Calculated properties

HfLi2Ag2Hg (space group Cm) was studied in PET-MAD-S 1.6 (machine-learned potential) (remark: doubtful: it relaxed to a cell whose proportions differ from the given one's by over 8%), where its volume equals 18.0 Å³/atom.
Mo2CoCu (space group Pmm2) was studied in r²SCAN, where its calculated band gap equals 0.00 eV.
Within r2SCAN+rVV10, a sheet of GeSb₂Se₄ (two layers, turned 180°, Se over Ge) (remark: doubtful: the k-mesh, or the interpolation on it, may be too coarse) is found to have a work function of 5.68 eV.
LaYAu2O4 (space group P-3m1) (1 + 1 superlattice) was studied in r²SCAN, where its mean electron mass equals 0.49 m_e.